First-principles data

According to r²SCAN+rVV10, the reaction InCp → C5H4In* + H* (by C-H scission, with the H going to the surface's N; InCp = (cyclopentadienyl)indium) on bare TiN(100) slab (1.16 nm² of surface per supercell) (remark: this method missed its lab check on barriers; its electronic state is in doubt) has a reaction barrier from the adsorbed state of 1.15 eV and an E<sub>TS</sub> − E(separated reactants) of 0.37 eV.

At the RPBE//r²SCAN+rVV10 level, the etch step *Hf + *OH + HF(g) + HF(g) → *Hf-F + HF(g) + H2O(g) (HF turning OH into H2O, with a second HF as the proton's relay) on hydroxylated (-111) surface of monoclinic HfO<sub>2</sub>, with 2.3 terminal OH, 2.3 bridging OH and 2.3 H<sub>2</sub>O per nm² (periodic surface cell, 1.31 nm² in area) (remark: not checked against measurements; a barrierless path may exist; a higher saddle may lie on the way; a lower path may exist; the saddle covers only a later part of the step) shows an activation barrier from the start of the path of 0.05 eV and a transition-state energy vs. reactants at infinite separation of -1.42 eV.

According to HSE06-D3(BJ)//r²SCAN+rVV10 with a ωB97M-V cluster correction, the etch step (*O)2SiF2 + HCl(g) → (*O)SiClF2 + *OH (HCl breaking the Si-O back bond) on (0001) face of alpha-quartz SiO<sub>2</sub> bearing 9.7 fluorine atoms per square nanometer (simulation box with 1.44 nm² in-plane area) (remark: r2SCAN+rVV10 missed its lab check on barriers) has an activation energy E<sub>a</sub> with respect to the adsorbed reactant state of 1.59 eV, a relative TS energy (separated reactants = 0) of 1.39 eV, a reverse barrier height of 0.78 eV and an effective barrier (largest energy rise from an earlier to a later state along the pathway) of 1.59 eV.

According to rev-vdW-DF2//r²SCAN+rVV10, the reaction O-H* + EtI → O-C2H5* + HI (EtI = iodoethane) on amorphous Al2O3 with 7.2 OH per nm² (1.11 nm² cell) (remark: r2SCAN+rVV10 missed its lab check on barriers; one patch of a glass that a learned potential made; other bonds change too; the slab has a lower form) has a reaction barrier from the adsorbed state of 0.83 eV, an E<sub>TS</sub> − E(separated reactants) of 0.24 eV and a largest E<sub>a</sub> from a path minimum of 0.93 eV.

At the optB88-vdW//r²SCAN+rVV10 level, the reaction NH2* + APTES → C9H22NO3Si* + NH3 (APTES = (3-aminopropyl)triethoxysilane) on a-Si<sub>3</sub>N<sub>4</sub> slab terminated by NH<sub>2</sub> (4.3 nm⁻²) and NH (4.3 nm⁻²) (1.16 nm² of surface per supercell) (remark: r2SCAN+rVV10 missed its lab check on barriers; crowded by its periodic images; its edge-sharing tetrahedra may be unusually reactive; one patch of a glass that a learned potential made; the slab has a lower form) shows a reaction barrier from the adsorbed state of 1.72 eV and an E<sub>TS</sub> − E(separated reactants) of 0.17 eV.

At the HSE06-D3(BJ)//r²SCAN+rVV10 level, the reaction Si-H* + HfCp(NMe2)3 → Si-NMe2* + HfH(C5H5)(NMe2)2 (HfCp(NMe2)3 = (cyclopentadienyl)tris(dimethylamido)hafnium) on Si(100)-(2×1) with H-Si-Si-H surface dimers (one H per dimer atom) (1.18 nm² of surface per supercell) (remark: r2SCAN+rVV10 missed its lab check on barriers; a lower path may exist) shows a reaction barrier from the adsorbed state of 1.09 eV and an E<sub>TS</sub> − E(separated reactants) of 0.28 eV.

According to ωB97M-V//r²SCAN+rVV10, the reaction PH3(g) → PH2* + H* (dissociative adsorption; PH2 goes to the Ga atom and H to the As atom) at two bonded surface atoms (bare Ga and bare As) on unpassivated clean GaAs(110) surface (slab model with a 1.35 nm² lateral cell) (remark: r2SCAN+rVV10 missed its lab check on barriers) has an energy barrier measured from the adsorbed state of 1.69 eV, a saddle-point energy relative to the separated reactants of 0.90 eV and an activation energy of the reverse reaction of 1.45 eV.

According to rev-vdW-DF2//r²SCAN+rVV10, the reaction NH2* → NH* + H* (decomposition of an adsorbed fragment; the group's H moves to a surface C atom that is bonded to its site) at two bonded surface atoms (Si-NH2 and bare C) on otherwise H-passivated 4H-SiC(11-20) (slab model with a 1.07 nm² lateral cell) (remark: r2SCAN+rVV10 missed its lab check on barriers) has an activation energy barrier (E<sub>a</sub>) of 2.08 eV and an activation energy of the reverse reaction of 1.66 eV.

According to RPBE//r²SCAN+rVV10, the reaction C (adatom) + Si (top layer) → C (top layer) + Si (adatom) (an adatom's exchange into the top layer) on clean Si<sub>0.75</sub>Ge<sub>0.25</sub>(001)-(2×1) at the in-plane lattice constant of Si (−1.0% strain) (slab model with a 2.36 nm² lateral cell) (remark: not checked against measurements; one random arrangement of the alloy) has an activation energy barrier (E<sub>a</sub>) of 0.92 eV and an activation energy of the reverse reaction of 1.15 eV.

According to rev-vdW-DF2//r²SCAN+rVV10, the reaction OH* + aniline → NHPh* + H2O on hydroxylated monoclinic ZrO2(-111), with 4.5 bridging OH per nm² (1.33 nm² cell) (remark: r2SCAN+rVV10 missed its lab check on barriers; includes a rearrangement of the surface) has a reaction barrier from the adsorbed state of 0.50 eV.

At the ωB97M-V//r²SCAN+rVV10 level, the reaction H* + H* → H2(g) (recombinative desorption) at neighbouring atoms of two dimers in one row (Si-H and Si-H) on H-covered Si0.5Ge0.5(001)-2×1 (2.46 nm² cell) (remark: r2SCAN+rVV10 missed its lab check on barriers; one random arrangement of the alloy) shows an activation energy barrier (E<sub>a</sub>) of 2.86 eV, a reverse barrier from the adsorbed products of 0.17 eV and an effective energy barrier including the desorption step (largest climb from any state to any later state) of 2.86 eV.

At the rev-vdW-DF2//r²SCAN+rVV10 level, the reaction NH3(g) → NH2* + H* (dissociative adsorption; NH2 goes to the Al adatom and H to the N rest atom) at an adatom and the nearest rest atom (bare Al and bare N) on clean AlN(000-1)-(2×2) surface with Al adatoms (slab model with a 1.00 nm² lateral cell) (remark: r2SCAN+rVV10 missed its lab check on barriers) shows an energy barrier measured from the adsorbed state of 0.29 eV, a saddle-point energy relative to the separated reactants of -1.42 eV and an activation energy of the reverse reaction of 1.54 eV.

At the optB88-vdW//r²SCAN+rVV10 level, the reaction C2H5* + H2O → C2H6 + OH* at a full inhibitor layer of iodoethane (bound by EtI → C2H5* + I*; 2.7 per nm²) on clean (111) surface of copper (1.48 nm² of surface per supercell) (remark: r2SCAN+rVV10 missed its lab check on layers' densities and losses) shows a reaction barrier from the adsorbed state of 0.49 eV, an E<sub>TS</sub> − E(separated reactants) of 0.44 eV, an energy change of reaction from isolated reactants to adsorbed products of -1.25 eV, a ΔE<sub>rxn</sub> (separated reactants → separated products) of -0.83 eV and a desorption energy E<sub>des</sub> of the gas-phase product of 0.41 eV.

According to r²SCAN+rVV10, the reaction SiMe3(NMe2) → SiMe3* + NMe2* (dissociative adsorption) on adsorbate-free GaN(10-10) (slab model with a 0.99 nm² lateral cell) (remark: this method missed its lab check on barriers) has an energy barrier measured from the adsorbed state of 0.44 eV, a saddle-point energy relative to the separated reactants of -1.30 eV and an activation energy of the reverse reaction of 0.92 eV.

At the rev-vdW-DF2//r²SCAN+rVV10 level, the reaction HfI4 → HfI3* + I* on clean (0001) surface of cobalt (0.84 nm² of surface per supercell) (remark: r2SCAN+rVV10 missed its lab check on barriers) shows a reaction barrier from the adsorbed state of 0.31 eV and an E<sub>TS</sub> − E(separated reactants) of -3.70 eV.

According to rev-vdW-DF2//r²SCAN+rVV10, the reaction Zr(NMe2)4 → Zr(NMe2)3* + NMe2* (with further changes of bonds; Zr(NMe2)4 = tetrakis(dimethylamido)zirconium) on model native oxide of Cu: Cu<sub>2</sub>O(100), bridging OH coverage 5.6 per nm² (1.43 nm² of surface per supercell) (remark: r2SCAN+rVV10 missed its lab check on barriers; crowded by its periodic images; includes a rearrangement of the surface; the saddle may be that of another motion) has a reaction barrier from the adsorbed state of 0.54 eV.

At the optB88-vdW//r²SCAN+rVV10 level, the reaction Ru(EtCp)2 → C14H17Ru* + H* (by C-H scission, with the H going to the surface's O; Ru(EtCp)2 = bis(ethylcyclopentadienyl)ruthenium) on Ru(0001), with a quarter layer of O in hcp hollows (2×2) (1.01 nm² cell) (remark: r2SCAN+rVV10 missed its lab check on barriers; a higher saddle may lie on the way; crowded by its periodic images; the saddle covers only part of the step) shows a reaction barrier from the adsorbed state of 0.69 eV.